Computed values

harmonic transition-state theory on r²SCAN+rVV10//rev-vdW-DF2 run on the reaction RuO(chd)* → Ru(chd)* + O* on Ru(0001), chd: 1,3-cyclohexadiene (remark: the same calculation in rev-vdW-DF2 missed its lab check on barriers; the barrier may be far too high, as the path may not begin at the reactant's lowest pose) finished: log10 of the forward rate constant in s⁻¹ at 200 °C = 6.9, log10 of the forward rate constant in s⁻¹ at 300 °C = 8.1, log10 of the forward rate constant in s⁻¹ at 400 °C = 8.9, log10 of the backward rate constant in site⁻¹ s⁻¹ at 300 °C and unit coverages = 6.0